SrAgGa2Al (space group I-4m2) was studied in r²SCAN, where its plasma frequency equals 5.31 eV, its rms Fermi velocity equals 8.51 ×10⁵ m/s, its resistivity times mean free path equals 15.1 ×10⁻¹⁶ Ω m², its lowest plasma frequency equals 5.12 eV, its highest plasma frequency equals 5.67 eV and its resistivity times mean free path along best axis equals 13.5 ×10⁻¹⁶ Ω m².
Within r²SCAN, LaMg8Cu4 (space group I4/mmm) is found to have a plasma frequency of 4.13 eV, a rms Fermi velocity of 4.80 ×10⁵ m/s, a resistivity times mean free path of 15.2 ×10⁻¹⁶ Ω m², a lowest plasma frequency of 4.01 eV, a highest plasma frequency of 4.34 eV and a resistivity times mean free path along best axis of 15.2 ×10⁻¹⁶ Ω m².